| Formula | System | Method | Remark | ⁷¹Ga C_Q [MHz] | Quadrupolar asymmetry |
|---|---|---|---|---|---|
| melt-quenched amorphous InGaZnO4 (quench rate 270 K/ps) | Ga atom (neighbours O at 1.81, 1.89, 2.01 and 2.15 Å; H at 1.67 Å; nearest metal Zn at 3.11 Å; 1.67 Å from the defect) at an O vacancy holding one H (charge -1; as H on metal; the missing O was bonded to 1 In and 2 Ga; nearest metals Ga at 1.7 Å, Ga at 1.8 Å, In at 2.5 Å, Ga at 3.4 Å and Zn at 3.4 Å) | r²SCAN | such values missed their lab check; a learned potential made the glass; metals trap two of the electrons, and in HSE06 such forms are almost never as stable as charge +1; includes a lasting rearrangement of the glass | -22.2 | 0.19 |